First-principles data

According to r²SCAN, a Zn atom (bonded to 4 O; 3.51 Å from the defect) at an O vacancy (charge 0; the missing O was bonded to 1 In and 2 Ga; nearest metals Ga at 1.9 Å, In at 2.2 Å, Ga at 3.0 Å, In at 3.0 Å and Zn at 3.5 Å) in amorphous InGaZnO4 (remark: such values missed their lab check; a learned potential made the glass; includes a lasting rearrangement of the glass) has a ⁶⁷Zn NQCC (C_Q) of 17.6 MHz and a η (EFG) of 0.32.